Computed values

## SnPbSi<sub>4</sub>C<sub>3</sub>Ge<sub>3</sub> (Cm, No. 8)
DFT (PBEsol) results
remark: doubtful: the cell and its end members may not have kept one structure
ΔH<sub>mix</sub> relative to Sn<sub>2</sub>Si<sub>4</sub>C<sub>3</sub>Ge<sub>3</sub> (Cm) and Pb<sub>2</sub>Si<sub>4</sub>C<sub>3</sub>Ge<sub>3</sub> (Cm): 106.9 meV/atom